DFT results

## antimony-doped 2H-MoSe2 (P63/mmc) at a doping level of 6.7×10²⁰ atoms/cm³ (2.08% Se-site substitution), non-SOC calculation, bulk layered phase, ordered array of charge-neutral dopants, undoped lattice constants from r2SCAN+rVV10
LAK on r2SCAN+rVV10 geometries results
remark: the same calculation in HSE06 missed its lab check; the sampled k-points may miss some valleys
optical effective mass (undoped host with as many holes in jellium): 0.993 m_e
unscreened plasma energy (undoped host with as many holes in jellium): 0.967 eV

## interstitial O near the a-HfO2/a-InGaZnO4 interface, interface 1, depth 3.8 Å (a-HfO2), coordinated by 3 Hf at charge +2 and by 1 Ga, 2 Hf, 1 In at charge -2
HISS results
remark: one site in one model; the defect moves or rebonds away from this site; not converged with the cell's size; the same calculation in HSE06 missed its lab check
transition level above valence band of amorphous InGaZnO4 (+2/0): 2.16 eV

## osmium monosilicide (Pm-3m), freestanding 1.91-nm-thick (100)-oriented thin film, conduction along [011] at 300 K, 13 layers of atoms, each face ending in silicon
PBEsol on rescaled r2SCAN geometries results
remark: not checked against measurements; functionals differ widely on its moments
ballistic conductance per width: 15.1 G₀/nm
ballistic conductance per cross-sectional area: 0.612 ×10¹⁵ S/m²
ratio to the bulk's ballistic conductance per area: 1.30
ratio to the bulk's conductivity (at the same constant relaxation time): 0.794

## polar orthorhombic (Pca21) ZrO2 with uncompensated vacancies on 1.56% of the O sites, (111) film at 0% biaxial strain, Zr32O63 cell, uniform polarization reversal through the tetragonal structure
r2SCAN+rVV10 results
remark: this method missed its lab check; real films switch at far lower fields
intrinsic coercive field from the path's steepest slope (forward): 10.8 MV/cm
intrinsic coercive field from the path's steepest slope (backward): 10.8 MV/cm

## amorphous Ga2O3, Ga atom (bonded to 4 O; to 5 O without the defect; 2.55 Å from the defect) at an O vacancy holding one H (charge -1; as H on metal; the missing O was bonded to 3 Ga; nearest metals Ga at 1.9 Å, Ga at 1.9 Å, Ga at 2.0 Å, Ga at 2.6 Å and Ga at 3.2 Å)
LAK on r2SCAN geometries results
remark: such values missed their lab check; a learned potential made the glass; metals trap two of the electrons
quadrupole coupling C_Q of ⁷¹Ga: 14.1 MHz

## GaN(10-10), with one NH2 on each top Ga and one H on each top N, recoil ejection of NH2 from the surface, kick along the outward normal to the group NH2 as a whole, which has 1 N-Ga bond to the surface and whose N lies 0.73 Å below the highest atom, 0.99 nm² cell at 0 K, one trajectory after a recoil of 4.192 eV
r2SCAN molecular dynamics results
greatest force pulling the NH2 back: 2.96 eV/Å
rise of the NH2 at the greatest force: 0.53 Å
angle of its flight from the normal (as the NH2 comes clear): 26 degrees
kinetic energy of its lateral motion (as the NH2 comes clear): 0.06 eV
kinetic energy of its rotation and vibration (as the NH2 comes clear): 0.02 eV
kinetic energy of the slab (as the NH2 comes clear): 0.08 eV

## slab of Ge(110) whose top-layer atoms are each capped with one H, etch step (*Ge)(*GeH)GeBr2 + HBr(g) → (*Ge)GeBr3 + *GeH2 (HBr breaking the Ge-Ge chain bond; once the site has reacted with 1 HBr), in-plane cell area of 1.36 nm²
r2SCAN+rVV10 results
remark: its k-points omit Γ, so the gap may be too wide
highest occupied level of the slab (before the step, relative to vacuum): -5.39 eV
lowest unoccupied level of the slab (before the step, relative to vacuum): -3.94 eV

## TaC (Fm-3m), dissolved Be, rich limits set by the pure elements or spontaneous vacancies, ignoring other compounds
PBEsol on r2SCAN geometries results
remark: the same calculation in r2SCAN missed its lab check; this route is in doubt
equilibrium activation energy of diffusion by Ta vacancies, from its most stable site (Ta-rich): 8.34 eV
equilibrium activation energy of diffusion by Ta vacancies, from its most stable site (C-rich): 7.21 eV

## amorphous gallium zinc oxide with an atomic Ga:Zn ratio of 5:1, O atom (neighbours Ga at 1.83 Å (which has 4 O), Ga at 1.94 Å (4 O), Ga at 2.09 Å (5 O); 3.92 Å from the defect) at an O vacancy (charge +1; the missing O was bonded to 4 Ga; nearest metals Ga at 1.8 Å, Ga at 2.0 Å, Ga at 2.2 Å, Ga at 2.4 Å and Ga at 3.0 Å)
HSE06 on r2SCAN geometries results
remark: a learned potential made the glass; this form is never the stable one in HSE06
net s spin on the atom (in its PAW sphere): 0.013 electrons
net p spin on the atom (in its PAW sphere): 0.045 electrons

## α-cristobalite SiO2(101) slab bearing 4.9 single silanols (≡Si-OH) per square nanometer of surface, band of the symmetric B-O stretch of OH bonded to B (mixed with the Si-O stretch of O bonded to B and Si; motion of the slab's own bonds; one mode per cell) at the reacting site before the step B-O-H* + Hf(NMe2)4 → B-O-Hf(NMe2)3* + HNMe2 (earlier: BCl3 binds at O-H and loses Cl as HCl, then H2O replaces the grafted group's Cl with OH, releasing HCl (twice)), simulation cell of 1.6 nm²
PBEsol results
remark: such values missed their lab check in r2SCAN+rVV10; less sure, as it couples to atoms that were held
harmonic wavenumber: 733 cm-1

## amorphous indium gallium oxide with an atomic In:Ga ratio of 1:5, Ga atom (bonded to 5 O; 2.99 Å from the defect) at an O vacancy with two H 4.2 and 7.2 Å away (charge +2; as one H on metal and a hydroxyl; the missing O was bonded to 3 Ga; the metals nearest to the vacant site are Ga at 1.9 Å, Ga at 2.2 Å, Ga at 2.3 Å, Ga at 3.0 Å and Ga at 3.0 Å)
LAK on r2SCAN geometries results
remark: such values missed their lab check; a learned potential made the glass
quadrupole coupling C_Q of ⁷¹Ga: -7.6 MHz

## zinc-blende gallium(III) phosphide, complex formed by a N substitutional on P and interstitial H, charge 0, spin 1/2, about C3v symmetry, nucleus: P with 4 Ga at 2.36 Å, 9.97 Å from the atom with the most spin, mean of 3 alike
PBEsol on HSE06 geometries results
net spin on the atom (in its Voronoi cell): 0.002 electrons

## amorphous phase of In-Ga-Zn-O with 10:1:1 cation stoichiometry, In atom (bonded to 6 O; 3.69 Å from the defect) at an O vacancy with one H 3.1 Å away (charge -1; as H on metal; the missing O was bonded to 4 In; the metals nearest to the vacant site are In at 1.7 Å, In at 1.9 Å, In at 2.2 Å, In at 3.1 Å and In at 3.7 Å)
HSE06 on r2SCAN geometries results
remark: such values missed their lab check, which had only other elements; a learned potential made the glass; it may ionize in a larger cell; metals trap two of the electrons, and in HSE06 such forms are almost never as stable as charge +1
quadrupole coupling C_Q of ¹¹⁵In: 84 MHz

## oxygen vacancy with incorporated nitrogen near the interface between amorphous HfO2 and the amorphous In3GaZn2O8 beneath it, z = 0.5 Å into amorphous In3GaZn2O8, with z = 0 at interface 2
HSE06 results
remark: one site in one model; a metastable level; the glass itself may hold the carrier; includes a wider rearrangement of the stack; this method missed its lab check
transition level above valence band of amorphous In3GaZn2O8 (+4/+3): 1.95 eV

## amorphous gallium zinc oxide with an atomic Ga:Zn ratio of 1:5, Zn atom (bonded to 4 O; 2.89 Å from the defect) at interstitial H (charge -1; as H on metal; nearest metals Zn at 1.8 Å, Zn at 1.8 Å, Zn at 2.6 Å, Zn at 2.8 Å and Zn at 2.8 Å)
HSE06 on r2SCAN geometries results
remark: such values missed their lab check; a learned potential made the glass; usually not the lowest form at this charge
quadrupole coupling C_Q of ⁶⁷Zn: 19.6 MHz

## short-circuited Mo(110)/Pca2_1-Hf0.5Zr0.5O2(001)/Mo(110) heterostructure, 8 cation planes thick, ordered alloy, bcc Mo strained to fit the film, abrupt single-domain model, polarization counted from cubic fluorite, with 1/6 O removed for each outermost cation at its top interface, polarized away from the top interface
LDA on r2SCAN+rVV10 geometries results
remark: not checked against measurements
out-of-plane electric field in the film (negative if it opposes the polarization): -0.6 MV/cm

## boron nitride (F-43m), N interstitial, N↑ − N↓ equivalent to 1 μB at q = 0 and 0 μB at q = -1
r2SCAN + one-dimensional multiphonon theory with HSE06 coupling results
remark: the carrier changes its orbital on the way; other routes probably dominate; such values missed their lab check badly, and real capture can be far faster
direct multiphonon capture cross-section at 300 K (electron capture at charge 0): 5e-24 cm²

## clean strained-Si (001) surface (2×1, +1.5% in-plane strain), neutral S atom on Si's site, surface supercell of 2.44 nm²
r2SCAN+rVV10 results
remark: this method missed its lab check; its electronic state is in doubt; may include the trapping of the dopant's carrier; the reference's carrier lies at the surface, so it depends on that one's depth
segregation energy from the ninth atomic layer to the top atomic layer (negative if favourable): -2.98 eV
segregation energy from the ninth atomic layer to the third atomic layer (under a dimer row) (negative if favourable): -1.18 eV
segregation energy from the ninth atomic layer to the fourth atomic layer (between the dimer rows) (negative if favourable): -0.28 eV
segregation energy from the ninth atomic layer to the sixth atomic layer (negative if favourable): -0.21 eV

## gas-phase DI process e⁻ + Cr(C2H4)(CO)5 → 2e⁻ + Cr(C2H4)(CO)4⁺ + CO
B2GP-PLYP-D3(BJ)//ωB97X-D3(BJ) results
remark: not checked against measurements; the double hybrid and the other functionals disagree; a ground state's spin is unsure; spin-contaminated
thermochemical threshold energy at 0 K: 10.47 eV

## monoclinic ZrO2 (P21/c), La on Zr's site, net spin 2 μB at charge +1 and 1 μB at charge 0
r²SCAN results
remark: the same atoms are lower as another defect; one charge would lose its carrier to a band; from an extrapolated curve; such values missed their lab check
relaxation energy (charge +1, from the geometry of charge 0): 0.69 eV
Huang Rhys factor (charge +1, from the geometry of charge 0): 20

## AlN (10-10) face with all top aluminum sites singly occupied by OH and all top nitrogen sites singly occupied by hydrogen, W atom (in F5W; bonded to 5 F, and to O of the surface) of the adsorbed product of the step O-H* + WF6 → O-WF5* + HF, areal coverage of 1.08 per square nanometer
PBEsol ΔSCF on r2SCAN+rVV10 geometries results
remark: not checked against measurements; the surface is metastable, as it has a lower form; the product may have lower forms; less sure, as electrons probably drifted into a level that the hole pulls down; less sure for a transition metal in a compound
core-level W 4f7/2 binding-energy shift (relative to W bonded to 6 F in gaseous WF6): -3.37 eV

## HfSiO4 (I41/amd), Ti on Hf's site next to interstitial H, charge +1
r²SCAN results
remark: such values missed their lab check
initial-state O 1s binding-energy shift from the perfect crystal (one atom 2.9 Å from the defect's centre, the lower in value of 2 sorts there): 0.49 eV
initial-state O 1s binding-energy shift from the perfect crystal (one atom 2.9 Å from the defect's centre, the higher in value of 2 sorts there): 0.93 eV
initial-state O 1s binding-energy shift from the perfect crystal (one atom 3.0 Å from the defect's centre): 0.53 eV
initial-state O 1s binding-energy shift from the perfect crystal (one atom 3.2 Å from the defect's centre): 0.35 eV
initial-state O 1s binding-energy shift from the perfect crystal (one atom 3.5 Å from the defect's centre): 0.42 eV
initial-state O 1s binding-energy shift from the perfect crystal (one atom 3.7 Å from the defect's centre): 0.54 eV

## Ta2AlC (P63/mmc), Rh substitutional on Ta
RPBE on r2SCAN geometries results
remark: not checked against measurements
solution energy (against bulk Rh and bulk Ta): 1.48 eV

## Ru(Me-amd)2(CO)2 adsorbed on Ru(0001) precovered with 13.2 Al per nm², 1.59 nm² cell, Me-amd: N,N'-dimethylacetamidinate
r2SCAN+rVV10//rev-vdW-DF2 results
remark: the same calculation in rev-vdW-DF2 missed its lab check on clean surfaces; the search may have missed a lower arrangement of the layer
adsorption energy (negative if bound): -2.31 eV

## amorphous In-Zn oxide (In:Zn = 2:1), O atom (bonded to 4 In; 3.36 Å from the defect) at an O vacancy (charge +2; the missing O was bonded to 3 In; nearest metals In at 2.3 Å, In at 2.7 Å, In at 2.8 Å, Zn at 2.9 Å and Zn at 3.0 Å)
r²SCAN results
remark: not checked against measurements; a learned potential made the glass; includes a lasting rearrangement of the glass; without the cell's charged background, about 0.2 eV higher per unit of positive charge; with the core hole its sign may differ
initial-state O 1s binding-energy shift (relative to its element's mean in the defect-free film): 0.44 eV
initial-state O 1s binding-energy shift (relative to the same atom without the defect): 0.13 eV

## metallic rhodium (Fm-3m), cleavage fracture on a (111) plane decorated with Pd_Rh substitutional defects, palladium sheet concentration 4.0/nm², equivalent to 1 in every 4 primitive planar cells, neutral supercell, split at an interlayer distance of 2.19 Å
r²SCAN results
remark: r2SCAN probably overstates the clean faces' magnetism
rigid separation energy (rigidly separated, far apart): 4.298 J/m²

## polar orthorhombic (Pca21) ZrO2 with Be on 3.12% of the cation sites and compensating vacancies on 1.56% of the O sites, epitaxial constraint: polar phase (001), biaxial strain +2%, orientation of lowest energy for this phase, 1 SQS, Zr31BeO63
LDA results
remark: not checked against measurements
energy relative to the polar Pca21 film: -1.0 meV per formula unit

## bare Mo(110), surface Mo atom (bonded to 10 Mo, and to Mg of the adsorbate; 0.1 Å below the adsorbate-free surface's top heavy atom) beside intact adsorbed MgCp2, coverage 0.89 per nm²
r2SCAN+rVV10 results
remark: partly dissociated, with a bond stretched by over 18%
shortest bond length Mo-Mo: 2.58 Å
longest bond length Mo-Mo: 3.25 Å
bond length Mo-Mg (to the adsorbate): 2.67 Å

## wurtzite ZnO(0001) with a bridging hydroxyl coverage of 5.6 OH/nm², reaction O-H* + O-InMe2* → (O)2InMe* + CH4 (later ligand exchange; following O-H* + InMe3 → O-InMe2* + CH4; the grafted In is bonded to one O and one OH of the surface), surface supercell of 1.08 nm²
ωB97M-V//r2SCAN+rVV10 results
remark: not checked against measurements; may be largely strain; the polar slab has an unscreened field
reaction energy (to the separated products): 0.49 eV
reaction energy (to the adsorbed products, before desorption): 0.24 eV
desorption energy of the gaseous product: 0.26 eV

## trinickel silicide (Pm-3m), K impurity, rich limits from the elemental reference phases or the onset of spontaneous vacancy formation, neglecting secondary compound phases
optB86b-vdW on r2SCAN geometries results
remark: the same calculation in r2SCAN missed its lab check; this route is in doubt
equilibrium activation energy of diffusion by Ni vacancies, from its most stable site (Ni-rich): 3.77 eV
equilibrium activation energy of diffusion by Ni vacancies, from its most stable site (Si-rich): 1.40 eV

## hafnium dioxide (Pca21), complex formed by an Al substitutional on Hf and a Ta substitutional on Hf, ground-state configuration in each charge state
HSE06 results
remark: the supercell may bias an open shell's anisotropy; it may have changed its form; not checked against measurements
change in formation energy at -2% biaxial strain in the (001) plane (charge -1, Fermi level at the valence band top): -258 meV

## Ru2Al3 (I4/mmm), La migration by the vacancy mechanism, on Ru's site, paired with a vacancy of Ru
RPBE on r2SCAN geometries results
remark: the same calculation in r2SCAN missed its lab check
activation energy of diffusion at a fixed vacancy concentration: 2.14 eV